In the lab, LaTe (Fm-3m) shows a density of 6.68 g/cm³ (cubic, theoretical density). r2SCAN gives rock-salt lanthanum monotelluride [#225] a ρ of 6.46 g/cm^3, an E_coh of 4.94 eV per atom and a DOS at E_F of 0.714 per eV per atom. r²SCAN+U predicts that Ni2VO2(BO3) [#18] has a ρ of 5.05 g/cm^3 and an E_compound − E_competing phases of 27 meV per atom. r²SCAN+rVV10 predicts that Li2TlBr5 [Cm] has a ρ of 3.76 g/cm^3, an E_compound − E_competing phases of 81 meV per atom and an E_coh of 2.70 eV per atom. Measurements on BiAlO3 (R3c) find a density of 8.201 g/cm³ (perovskite, from unit-cell volume). r²SCAN+rVV10 predicts that rhombohedral BiAlO3 [#161] has a ρ of 8.58 g/cm^3, an E_compound − E_competing phases of 30 meV per atom and an E_coh of 5.31 eV per atom. r²SCAN+D4 gives HfGe2F8 [#12] a ρ of 4.65 g/cm^3 and an E_compound − E_competing phases of 61 meV per atom. r²SCAN+rVV10 gives Sc5As4Te [#71] a ρ of 5.10 g/cm^3, an E_compound − E_competing phases of 30 meV per atom, an E_coh of 5.15 eV per atom and a DOS at E_F of 0.21 per eV per atom. r2SCAN gives MgAuO2 [#65] a ρ of 8.79 g/cm^3, an E_compound − E_competing phases of 68 meV per atom, an E_coh of 4.19 eV per atom and a DOS at E_F of 0.12 per eV per atom. r2SCAN gives MnRuBe4 [#216] a ρ of 5.68 g/cm^3, an E_compound − E_competing phases of -67 meV per atom, an E_coh of 4.52 eV per atom and a DOS at E_F of 0.24 per eV per atom. PBEsol gives AgIn8 [I4/mmm] a ρ of 7.83 g/cm^3, an E_compound − E_competing phases of 41 meV per atom and a DOS at E_F of 0.45 per eV per atom. r²SCAN+rVV10 predicts that Pr2NCl3 [Ibam] has a ρ of 4.69 g/cm^3. r2SCAN predicts that Eu4Sb2O [#139] has a ρ of 7.21 g/cm^3, an E_compound − E_competing phases of -43 meV per atom, an E_coh of 4.19 eV per atom and a DOS at E_F of 0.07 per eV per atom. r²SCANh gives Mg18Hg17SnS36 [#5] a ρ of 4.86 g/cm^3 and an E_compound − E_competing phases of 49 meV per atom. r2SCAN gives Pr2ZnBi4 [P-4m2] a ρ of 9.28 g/cm^3, an E_compound − E_competing phases of 16 meV per atom and a DOS at E_F of 0.31 per eV per atom. r2SCAN gives Mo2RuP [#12] a ρ of 9.58 g/cm^3, an E_compound − E_competing phases of 86 meV per atom, an E_coh of 5.57 eV per atom and a DOS at E_F of 0.70 per eV per atom. In experiments on GaN (P63mc), the density is 6.1 g/cm³ (298 K) and the cohesive energy is 4.48 eV per atom (wurtzite). r²SCAN+rVV10 gives wurtzite gallium mononitride a ρ of 6.15 g/cm^3 and an E_coh of 4.63 eV per atom. r2SCAN gives RuNb7Si8O32 [#121] a ρ of 4.82 g/cm^3, an E_compound − E_competing phases of 179 meV per atom, an E_coh of 6.44 eV per atom and a DOS at E_F of 0.17 per eV per atom. r2SCAN gives AcGe2 [#141] a ρ of 7.87 g/cm^3, an E_compound − E_competing phases of -16 meV per atom, an E_coh of 4.47 eV per atom and a DOS at E_F of 0.38 per eV per atom. r2SCAN predicts that V5Ga2B2C [#166] has a ρ of 6.10 g/cm^3, an E_coh of 5.40 eV per atom and a DOS at E_F of 0.471 per eV per atom. r2SCAN predicts that ordered Hf0.25Zr0.75 [#194] has a ρ of 8.08 g/cm^3, an E_compound − E_competing phases of 34 meV per atom, an E_coh of 5.85 eV per atom and a DOS at E_F of 0.70 per eV per atom. r2SCAN gives PrRh2P2 [#129] a ρ of 8.14 g/cm^3, an E_compound − E_competing phases of 8 meV per atom and a DOS at E_F of 0.46 per eV per atom. r2SCAN predicts that Ba8PbW16O51(TeO3)7 [#8] has a ρ of 6.72 g/cm^3, an E_compound − E_competing phases of 20 meV per atom and an E_coh of 5.81 eV per atom. r2SCAN predicts that TiNiCu [#129] has a ρ of 7.44 g/cm^3, an E_compound − E_competing phases of -25 meV per atom, an E_coh of 4.72 eV per atom and a DOS at E_F of 0.38 per eV per atom. r2SCAN gives Bi15Mg32PO72 [#143] a ρ of 6.22 g/cm^3, an E_compound − E_competing phases of 28 meV per atom and an E_coh of 4.54 eV per atom. r2SCAN predicts that Tl3V5O14 [#157] has a ρ of 5.35 g/cm^3, an E_compound − E_competing phases of -12 meV per atom and an E_coh of 5.38 eV per atom. r2SCAN gives La7Ga16ZrO36 [#1] a ρ of 5.91 g/cm^3, an E_compound − E_competing phases of 78 meV per atom and an E_coh of 5.61 eV per atom. r²SCAN+rVV10 predicts that Ca4Sb2Te [#122] has a ρ of 4.19 g/cm^3, an E_compound − E_competing phases of -20 meV per atom and an E_coh of 3.86 eV per atom. r²SCAN+rVV10 predicts that InGa2Te3 [C2/m] has a ρ of 5.44 g/cm^3, an E_compound − E_competing phases of 17 meV per atom and an E_coh of 3.09 eV per atom. r²SCAN+U predicts that Mo4O11 [#26] has a ρ of 3.99 g/cm^3, an E_compound − E_competing phases of 9 meV per atom and a DOS at E_F of 0.02 per eV per atom. r²SCAN+rVV10 predicts that kesterite Ag2ZnSnTe4 has a ρ of 5.98 g/cm^3, an E_compound − E_competing phases of 18 meV per atom and an E_coh of 2.92 eV per atom. In the lab, InSe (P63/mmc) shows a density of 5.55 g/cm³ (hexagonal). r²SCAN+rVV10 predicts that beta-indium(II) selenide has a ρ of 5.44 g/cm^3, an E_compound − E_competing phases of -41 meV per atom and an E_coh of 3.33 eV per atom. r2SCAN predicts that Hf3FeSi3 [#12] has a ρ of 10.01 g/cm^3, an E_compound − E_competing phases of 8 meV per atom, an E_coh of 6.17 eV per atom and a DOS at E_F of 0.41 per eV per atom. r2SCAN gives Tb2Au2Zn15 [R-3m] a ρ of 9.32 g/cm^3, an E_compound − E_competing phases of 2 meV per atom and a DOS at E_F of 0.31 per eV per atom.